Simulation summary

## tetragonal (P42/nmc) HfO2 with Ca on 6.25% of the cation sites and W on 6.25% of the cation sites, stress-free, one quasi-random Hf28Ca2W2O64 cell
r2SCAN+rVV10 results
remark: the tetragonal cell is distorted, and is tetragonal only on average
mean net Bader charge of Ca: 1.59 e
mean net Bader charge of Hf: 2.74 e
mean net Bader charge of W: 3.14 e
mean net Bader charge of O: -1.34 e